According to r2SCAN ΔSCF on r2SCAN+rVV10 geometries, an O atom (bonded to 2 Si of the surface) of adsorbed atomic O on H/Si0.5Ge0.5(100)-(2×1) with two H per dimer, one on each atom (surface concentration Γ = 0.82 nm⁻²) (remark: not checked against measurements; one random arrangement of the alloy; a bond of the surface opens) has a core-level O 1s binding-energy shift (relative to O bonded to 2 H in gaseous H2O) of -4.04 eV, an initial-state part of the O 1s shift (relative to O bonded to 2 H in gaseous H2O) of 0.27 eV and a final-state (screening) part of the O 1s shift (relative to O bonded to 2 H in gaseous H2O) of -4.31 eV.
According to PBEsol ΔSCF on r2SCAN geometries, an O atom (bonded to 3 Hf at 2.03 to 2.16 Å; 2.2 Å from the defect's centre; 4.1 Å into the amorphous HfO2 from the electrode's outer plane) at an O vacancy (4.2 Å into the amorphous HfO2 from the electrode's outer plane) in a stack of amorphous HfO2 layer between (001)-oriented TiN electrodes with an additional 5.2 oxygen atoms per square nanometre (remark: atoms' shifts narrowly missed their lab check; one small model of the interface; the stack has a lower, rebuilt form; includes a wider rearrangement of the stack; the shift's zero is unsure by a few tenths of an eV) has a core-level O 1s binding-energy shift (relative to the mean line 3 to 5.5 Å from the metal in the amorphous HfO2 without the defect) of 0.45 eV, an initial-state part of the O 1s shift (relative to the mean line 3 to 5.5 Å from the metal in the amorphous HfO2 without the defect) of 0.43 eV and a final-state (screening) part of the O 1s shift (relative to the mean line 3 to 5.5 Å from the metal in the amorphous HfO2 without the defect) of 0.02 eV.
According to LAK ΔSCF on r2SCAN geometries, an O atom (neighbours Ga at 1.84 Å (which has 4 O), Zn at 1.89 Å (2 O), Zn at 1.98 Å (4 O); 3.25 Å from the defect) at an O vacancy holding one H (charge +1; as H on metal; the missing O was bonded to 1 Ga and 2 Zn; nearest metals Zn at 1.8 Å, Zn at 2.6 Å, Ga at 3.5 Å, Zn at 3.6 Å and Zn at 3.6 Å) in InGaZnO4 in the amorphous phase (remark: not checked against measurements; a learned potential made the glass; includes a lasting rearrangement of the glass; without the cell's charged background, about 0.2 eV higher per unit of positive charge) has a core-level O 1s binding-energy shift (relative to its element's mean in the defect-free film) of 0.76 eV.
At the HSE06 ΔSCF level, an O atom (bonded to 2 Si at 1.62 to 1.66 Å with an angle of 135°; 0.2 Å into the amorphous SiO2 from the interface) in a stack of nitrided SiO2 film on the Si(110) substrate (remark: atoms' shifts narrowly missed their lab check; one small model of the interface) shows a core-level O 1s binding-energy shift (relative to the mean line inside the amorphous SiO2) of -0.96 eV.
At the HSE06 ΔSCF on r2SCAN geometries level, an O atom (neighbours Ga at 1.80 Å (which has 4 O), Ga at 1.83 Å (4 O), Ga at 2.34 Å (5 O); 2.99 Å from the defect) at an O vacancy (charge +2; the missing O was bonded to 1 Ga and 2 Zn; nearest metals Zn at 2.4 Å, Zn at 2.6 Å, Ga at 2.8 Å, Ga at 3.4 Å and Ga at 3.4 Å) in amorphous indium gallium zinc oxide with an atomic ratio of In:Ga:Zn = 1:3:2 (remark: not checked against measurements; a learned potential made the glass; without the cell's charged background, about 0.2 eV higher per unit of positive charge) shows a core-level O 1s binding-energy shift (relative to its element's mean in the defect-free film) of 0.01 eV.
According to HSE06 ΔSCF on r2SCAN geometries, an O atom (of a hydroxyl; neighbours In at 2.13 Å (which has 6 O), In at 2.13 Å (5 O); H at 0.982 Å; 0.98 Å from the defect) at interstitial H (charge +1; as a hydroxyl; nearest metals Ga at 2.4 Å, In at 2.7 Å, In at 2.8 Å, Ga at 3.1 Å and Ga at 3.3 Å) in amorphous indium gallium oxide with an atomic In:Ga ratio of 1:1 (remark: a learned potential made the glass; without the cell's charged background, about 0.2 eV higher per unit of positive charge) has a core-level O 1s binding-energy shift (relative to its element's mean in the defect-free film) of 1.03 eV.
At the HSE06 ΔSCF on r2SCAN geometries level, Sb(Zn) in wurtzite ZnO (space group P63mc, #186) (charge +1, atom: O with 1 Sb at 2.04 Å and 3 Zn at 2.08 to 2.09 Å, 2.0 Å from the defect) (remark: such values missed their lab check) shows a core-level O 1s binding-energy shift (relative to the perfect crystal) of 1.11 eV.
According to r2SCAN ΔSCF, an O atom (bonded to 4 Hf at 2.18 to 2.33 Å; 2.2 Å from the defect's centre; 4.6 Å into the amorphous HfO2 from the electrode's outer plane) at an O vacancy (3.3 Å into the amorphous HfO2 from the electrode's outer plane) in a stack of a-HfO2 with Ru(0001) top and bottom electrodes (remark: atoms' shifts narrowly missed their lab check; one small model of the interface; the stack has a lower, rebuilt form) has a core-level O 1s binding-energy shift (relative to the same atom without the defect) of 0.34 eV.
At the HSE06 ΔSCF level, the mean line of the regular O atoms inside the amorphous HfO2 in a stack of HfO2/nitrided SiO2/Si(001) (remark: one small model of the interface; includes this model's interface dipole) shows a core-level O 1s binding-energy shift (relative to the mean line inside the amorphous SiO2 on the channel's upper face) of -1.16 eV.
At the HSE06 ΔSCF on r2SCAN geometries level, As(O) in beta-Ga2O3 (space group C2/m, #12) (charge -1, on the O site with 3 Ga at 1.84 to 1.94 Å, atom: O with 4 Ga at 1.83 to 2.18 Å, 3.0 Å from the defect) (remark: such values missed their lab check) shows a core-level O 1s binding-energy shift (relative to the same site in the perfect crystal) of -0.81 eV and a core-level O 1s binding-energy shift (relative to the mean over O's sites in the perfect crystal) of -0.71 eV.
According to HSE06 ΔSCF on r2SCAN+rVV10 geometries, an O atom (in C9H21HfO3; bonded to C and Hf; accepting an H bond from O; one of 3 alike) of the adsorbed product of the step O-H* + Hf(OiPr)4 → O-Hf(OiPr)3* + iPrOH on α-cristobalite SiO2(101) with 4.9 Q³ silanols/nm² (surface concentration Γ = 0.61 nm⁻²) (remark: not checked against measurements; the product may have lower forms) has a core-level O 1s binding-energy shift (relative to O bonded to C and Hf in gaseous Hf(OiPr)4) of 0.27 eV.
According to LAK ΔSCF on r2SCAN geometries, an O atom (neighbours Ga at 1.85 Å (which has 4 O), Zn at 1.90 Å (4 O), Ga at 1.90 Å (4 O)) in amorphous indium gallium zinc oxide with an atomic ratio of In:Ga:Zn = 1:3:6 (quenched sample no. 4, free of defects) (remark: not checked against measurements; a learned potential made the glass) has a core-level O 1s binding-energy shift (relative to its element's mean in the defect-free film) of 0.53 eV.
At the PBEsol ΔSCF on HSE06 geometries level, an O atom (bonded to 3 Al at 1.76 to 1.90 Å; 4.1 Å from the defect's centre; 2.8 Å into the amorphous Al2O3 from the interface) at an O vacancy (charge 0; 5.8 Å into the amorphous Al2O3 from the interface) in a stack of Al2O3/In0.5Ga0.5As(001) stack (cation-terminated substrate) (remark: atoms' shifts narrowly missed their lab check; one small model of the interface; the alloy is an ordered stand-in) shows a core-level O 1s binding-energy shift (relative to the mean line inside the amorphous Al2O3 without the defect) of -0.57 eV, an initial-state part of the O 1s shift (relative to the mean line inside the amorphous Al2O3 without the defect) of -0.34 eV and a final-state (screening) part of the O 1s shift (relative to the mean line inside the amorphous Al2O3 without the defect) of -0.23 eV.
At the LAK ΔSCF on r2SCAN geometries level, an O atom (neighbours Ga at 1.84 Å (which has 4 O), In at 2.13 Å (6 O), In at 2.27 Å (6 O); 3.88 Å from the defect) at an O vacancy holding one H (charge +1; as H on metal; the missing O was bonded to 1 In, 1 Ga and 1 Zn; nearest metals Ga at 1.8 Å, Zn at 2.0 Å, In at 2.5 Å, Zn at 3.3 Å and In at 3.8 Å) in amorphous In-Ga-Zn oxide (In:Ga:Zn = 5:1:6) (remark: not checked against measurements; a learned potential made the glass; without the cell's charged background, about 0.2 eV higher per unit of positive charge) shows a core-level O 1s binding-energy shift (relative to its element's mean in the defect-free film) of 0.16 eV.
According to HSE06 ΔSCF on r2SCAN geometries, the O atom (of those within 4 Å) whose 1s level changes most at interstitial H (charge -1) in amorphous indium gallium zinc oxide with an atomic ratio of In:Ga:Zn = 4:2:3 (remark: not checked against measurements; a learned potential made the glass; without the cell's charged background, about 0.2 eV higher per unit of positive charge; some sites include a lasting rearrangement of the glass; most sites probably have a lower form) has a core-level O 1s binding-energy shift (relative to its element's mean in the defect-free film, mean over 23 sites) of -0.32 eV, a core-level O 1s binding-energy shift (relative to its element's mean in the defect-free film, lowest of 23 sites) of -0.97 eV and a core-level O 1s binding-energy shift (relative to its element's mean in the defect-free film, highest of 23 sites) of 0.60 eV.
According to r2SCAN ΔSCF on r2SCAN+rVV10 geometries, an O atom (in O2S; bonded to S, and to Si of the surface) of reacted SO2 (inserted into a surface Si-Si bond) on Cl-terminated Si(100)-(2×1) (one Cl per dimer atom) (surface concentration Γ = 0.85 nm⁻²) (remark: not checked against measurements; other products may be lower) has a core-level O 1s binding-energy shift (relative to O bonded to S in gaseous SO2) of -2.40 eV, an initial-state part of the O 1s shift (relative to O bonded to S in gaseous SO2) of 0.41 eV and a final-state (screening) part of the O 1s shift (relative to O bonded to S in gaseous SO2) of -2.81 eV.
According to r2SCAN ΔSCF, an O atom (neighbours Ga at 1.84 Å (which has 5 O), Zn at 1.87 Å (4 O), Ga at 1.87 Å (5 O); 2.74 Å from the defect) at an O vacancy holding one H (charge +1; as H on metal; the missing O was bonded to 3 Ga; nearest metals Ga at 1.8 Å, Ga at 2.0 Å, Ga at 2.0 Å, Zn at 3.2 Å and Ga at 3.4 Å) in amorphous gallium zinc oxide with an atomic Ga:Zn ratio of 5:1 (remark: not checked against measurements; a learned potential made the glass; includes a lasting rearrangement of the glass; without the cell's charged background, about 0.2 eV higher per unit of positive charge) has a core-level O 1s binding-energy shift (relative to its element's mean in the defect-free film) of -0.77 eV.
According to HSE06 ΔSCF on r2SCAN geometries, an O atom (neighbours Ga at 1.86 Å (which has 4 O), Zn at 1.98 Å (4 O), In at 2.19 Å (6 O), In at 2.21 Å (5 O); 3.99 Å from the defect) at an O vacancy (charge 0; the missing O was bonded to 3 In and 1 Zn; nearest metals In at 1.7 Å, In at 1.9 Å, Zn at 2.2 Å, In at 2.7 Å and In at 3.5 Å) in amorphous In-Ga-Zn oxide (In:Ga:Zn = 5:1:3) (remark: not checked against measurements; a learned potential made the glass) has a core-level O 1s binding-energy shift (relative to its element's mean in the defect-free film) of 0.59 eV.
At the HSE06 ΔSCF level, an O atom (bonded to 1 Si at 1.63 Å, 1 Ga at 1.95 Å and 1 Zn at 1.98 Å; 0.2 Å into the amorphous InGaZnO4 from the interface) in a stack of amorphous SiO2 on amorphous InGaZnO4 (remark: atoms' shifts narrowly missed their lab check; one small model of the interface) shows a core-level O 1s binding-energy shift (relative to the mean line inside the amorphous InGaZnO4) of 0.50 eV.
According to HSE06 ΔSCF on r2SCAN geometries, an O atom (neighbours Zn at 1.99 Å (which has 4 O), In at 2.14 Å (5 O), In at 2.30 Å (5 O), In at 2.39 Å (4 O); 2.97 Å from the defect) at an O vacancy (charge 0; the missing O was bonded to 3 In and 1 Zn; nearest metals Zn at 1.5 Å, In at 2.0 Å, In at 2.4 Å, In at 2.7 Å and In at 3.4 Å) in amorphous In-Ga-Zn oxide (In:Ga:Zn = 3:1:2) (remark: not checked against measurements; a learned potential made the glass; includes a lasting rearrangement of the glass) has a core-level O 1s binding-energy shift (relative to its element's mean in the defect-free film) of -0.50 eV.
At the RPBE ΔSCF on r2SCAN+rVV10 geometries level, an O atom (in C8H10O2Ru; bonded to C, and to 2 W of the surface) of the adsorbed product of the step Ru(dmbd)(CO)3 → Ru(dmbd)(CO)2* + CO* (dmbd = 2,3-dimethylbutadiene) on bare W(110) (coverage 0.88 per nm²) (remark: not checked against measurements; the product may have lower forms) shows a core-level O 1s binding-energy shift (relative to O bonded to C in gaseous Ru(dmbd)(CO)3, after adding the adsorbate-free surface's work function) of -2.82 eV.
According to r2SCAN ΔSCF, an O atom (neighbours Ga at 1.88 Å (which has 5 O), Ga at 2.04 Å (5 O), In at 2.15 Å (6 O); 2.49 Å from the defect) at an O vacancy (charge 0; the missing O was bonded to 1 In and 2 Ga; nearest metals Ga at 2.0 Å, In at 2.1 Å, Ga at 2.3 Å, In at 2.4 Å and In at 3.2 Å) in amorphous indium gallium oxide with an atomic In:Ga ratio of 2:1 (remark: not checked against measurements; a learned potential made the glass) has a core-level O 1s binding-energy shift (relative to its element's mean in the defect-free film) of 0.18 eV.
At the PBEsol ΔSCF on HSE06 geometries level, an O atom (bonded to 2 Ge at 1.74 Å with an angle of 125°; 5.1 Å into the amorphous GeO2 from the interface) in a stack of GeO2-covered Ge(110) (remark: atoms' shifts narrowly missed their lab check; one small model of the interface) shows a core-level O 1s binding-energy shift (relative to the mean line inside the amorphous GeO2) of 0.08 eV, an initial-state part of the O 1s shift (relative to the mean line inside the amorphous GeO2) of 0.11 eV and a final-state (screening) part of the O 1s shift (relative to the mean line inside the amorphous GeO2) of -0.03 eV.
At the PBEsol ΔSCF on HSE06 geometries level, an O atom (bonded to 1 H at 0.97 Å and 2 Al at 1.85 to 2.05 Å; bonded to the added H; 3.9 Å into the amorphous Al2O3 from the interface at the N face (000-1) of GaN) at interstitial H (charge +1; 3.5 Å into the amorphous Al2O3 from the interface at the N face (000-1) of GaN) in a stack of Al2O3-covered GaN(0001) (remark: atoms' shifts narrowly missed their lab check; one small model of the interface; the glass has partly ordered; includes a wider rearrangement of the stack) shows a core-level O 1s binding-energy shift (relative to the same atom without the defect) of 1.60 eV, an initial-state part of the O 1s shift (relative to the same atom without the defect) of 1.09 eV and a final-state (screening) part of the O 1s shift (relative to the same atom without the defect) of 0.51 eV.